In7P5As2 (C2) (ordered, space group C2, 52% unlike pairs) was studied in SCAN (remark: doubtful: it includes the strain energy of another functional's geometry), where its E − E(C2 order, 48% unlike pairs) equals -1.270 meV per atom.
Within GFN1-xTB (tight binding), Ga2Al5As7 (C2) (C2 order with 52% unlike pairs) is found to have an E − E(C2 order, 48% unlike pairs) of -1.521 meV per atom.